Simulation summary

compound & system & functional & remark & electric quadrupole coupling constant C_Q of the O-17 nucleus [MHz] & EFG tensor asymmetry \\
\hline
a-InGaZnO$_4$ & O atom (neighbours In at 2.11 Å (which has 5 O), In at 2.12 Å (5 O), In at 2.13 Å (5 O); 2.81 Å from the defect) at an O vacancy (charge 0; the missing O was bonded to 1 In, 1 Ga and 1 Zn; nearest metals Ga at 1.7 Å, Zn at 1.8 Å, In at 2.4 Å, Zn at 3.2 Å and In at 3.4 Å) & r2SCAN meta-GGA & such values missed their lab check; a learned potential made the glass & 5.96 & 0.46 \\